First-principles data

crystal, space group, theory, energy width ΔE of the hyperbolic window [eV], avg. Im ε_inter for λ from 800 to 2500 nm
Mg6Ag5In, Immm, DFT (r2SCAN), 0.00, 33
YAuSi, P63/mmc, DFT (r2SCAN), 0.00, 30
orthorhombic CoMgSc, "Cmcm, No. 63", DFT (r2SCAN), 0.00, 31
tetragonal Cu4LaP3, "P4/mmm, No. 123", DFT (r2SCAN), 0.00, 26